{"formula": "LaBS3", "sg": "C2/m", "case": "Zn substituting for B, 1 in 8", "xc": "r2SCAN+D4+SOC", "substitutional energy [eV]": 0.98}
{"formula": "triclinic Sn4Pt2Fe", "sg": "P-1", "case": "Ni_Fe center, 1 in every 4 substituted", "xc": "MACE-MPA-0 (machine-learned potential)", "substitutional energy [eV]": -0.81}
{"formula": "scandium aluminate perovskite", "sg": "Pnma", "case": "Ti_Sc center, 1 in every 8 substituted", "xc": "BEEF-vdW", "remark": "doubtful: it includes the strain energy of another functional's geometry", "substitutional energy [eV]": 2.44}
{"formula": "rhombohedral SnGe3Se3Te", "sg": "R3m", "case": "Cu_Sn center, 1 in every 4 substituted", "xc": "hybrid DFT (HSE06)", "remark": "doubtful", "substitutional energy [eV]": 0.19}
{"formula": "orthorhombic GaTa3C", "sg": "Cmcm", "case": "Hf_Ta center (15-fold site), 1 in every 18 substituted", "xc": "SevenNet-0 (machine-learned potential)", "substitutional energy [eV]": -0.29}
{"formula": "hexagonal gallium(III) sulfide", "sg": "P6_1", "case": "Na_Ga center (site 2 of 2), 1 in every 12 substituted", "xc": "PET-OMat-S+D3(BJ) (machine-learned potential)", "substitutional energy [eV]": 0.59}
{"formula": "AlB2-type niobium diboride", "sg": "P6/mmm", "case": "Au_Nb center, 1 in every 8 substituted", "xc": "SevenNet-l3i5 (machine-learned potential)", "substitutional energy [eV]": 5.93}
{"formula": "monoclinic MgH4O2I2", "sg": "C2/m", "case": "S_I center, 1 in every 6 substituted", "xc": "MACE-MPA-0 (machine-learned potential)", "substitutional energy [eV]": 0.98}
{"formula": "Zr2Ti3Ir", "sg": "R-3m", "case": "W substituting for Ti, 1 in 12", "xc": "TM", "remark": "doubtful: it includes the strain energy of another functional's geometry", "substitutional energy [eV]": 0.23}
{"formula": "monoclinic Ni3PtSi4", "sg": "P2_1/m", "case": "Sn_Si center (next to 6 Ni and 2 Si), 1 in every 16 substituted", "xc": "r2SCAN+SOC", "remark": "doubtful: it includes the strain energy of another functional's geometry", "substitutional energy [eV]": 1.01}
{"formula": "tetragonal LaBaTe2", "sg": "P4/mmm", "case": "S_Te center (next to 4 Ba and 2 La), 1 in every 16 substituted", "xc": "DFT (PBEsol)", "substitutional energy [eV]": -0.72}
{"formula": "monoclinic Ga2In2PAs3", "sg": "Pm", "case": "N_As center (site 6 of 6), 1 in every 12 substituted", "xc": "DFT-LDA", "remark": "doubtful: it includes the strain energy of another functional's geometry", "substitutional energy [eV]": 0.97}